Computed values

With PET-OMat-S (machine-learned potential), we obtain for YCaC4 [Cmmm] an enthalpy of formation of -0.17 eV atom⁻¹.

Calculations on MoTi7 [P4/mmm] with HSE06 yield an enthalpy of formation of 0.12 eV atom⁻¹.

Calculations on LiIr2Zr [P4/mmm] with LDA yield an enthalpy of formation of -0.56 eV atom⁻¹.

Calculations on Sn2F3I [Cmcm] with r²SCAN+SOC yield an enthalpy of formation of -1.97 eV atom⁻¹.

Calculations on Mg6Se2TeS3 [P1] with r²SCAN yield an enthalpy of formation of -1.48 eV atom⁻¹.

Calculations on Sn2Al3CoSc3 [P-62m] with MACE-MPA-0 (machine-learned potential) yield an enthalpy of formation of -0.57 eV atom⁻¹.

Calculations on Mg3Ba3AsP2H3 [R3] with PBEsol yield an enthalpy of formation of -0.84 eV atom⁻¹.

With r²SCAN+rVV10, we obtain for Ti2ZrS2Se4 [C2/m] an enthalpy of formation of -1.48 eV atom⁻¹.

Calculations on Pb5S3Se2 [R-3m] with r²SCAN+rVV10 yield an enthalpy of formation of -0.71 eV atom⁻¹.

Calculations on AlMn2Sc2 [Immm] with PBEsol yield an enthalpy of formation of -0.11 eV atom⁻¹.

Calculations on Nb5TiCN5 [P3m1] with rev-vdW-DF2 (remark: doubtful: it includes the strain energy of another functional's geometry) yield an enthalpy of formation of -1.23 eV atom⁻¹.

With HSE06, we obtain for Sc2WB6 [P6/mmm] (remark: doubtful: it includes the strain energy of another functional's geometry) an enthalpy of formation of -0.83 eV atom⁻¹.

With HSE06, we obtain for Ca2EuLa3Zn3In3 [Imm2] an enthalpy of formation of -0.45 eV atom⁻¹.

Calculations on ZrCo2Sb2 [I4/mmm] with SOGGA yield an enthalpy of formation of -0.17 eV atom⁻¹.

With r²SCAN, we obtain for GaRhCa2N [P4/mmm] an enthalpy of formation of -0.62 eV atom⁻¹.

In experiments on MgC2 (P42/mnm), the formation enthalpy is 20 kcal/mol (298 K). Calculations on MgC2 [P4_2/mnm] with HSE06 (remark: doubtful: it includes the strain energy of another functional's geometry) yield an enthalpy of formation of 0.37 eV atom⁻¹.